crystal & symmetry & case & theory & V/N [Å³/atom] \\
\hline
NaAuBaTeSe & P2 & -0.8% uniaxial strain along [010] & GGA-PBEsol & 31.7 \\
Ga$_{2}$InP$_{3}$ & #36 & - & GGA-PBEsol & 21.7 \\